Computed values

* amorphous Si3N4 with 4.3 F and 4.3 NH per nm², reaction N-H* + RuCp2 → N-Ru(C5H5)* + CpH (RuCp2 = bis(cyclopentadienyl)ruthenium), 1.16 nm² cell: r2SCAN+rVV10 (remark: its edge-sharing tetrahedra may be unusually reactive; one patch of a glass that a learned potential made; the slab has a lower form) length of the Ru-N bond created by the reaction, measured in the product 1.95 Å